rev-vdW-DF2 gives the band of the bend of OH bonded to Si (the higher in wavenumber of 2 such; one mode per cell) at the reacting site after the step O-H* + HfCp2Cl2 → O-Hf(C5H5)2Cl* + HCl on hydroxylated α-cristobalite SiO2(101) (single silanols, 4.9 OH/nm²) (1.6 nm² cell) (remark: not checked against measurements; the product may have lower forms) an infrared intensity (per cell, field normal to the surface) of 31 km/mol.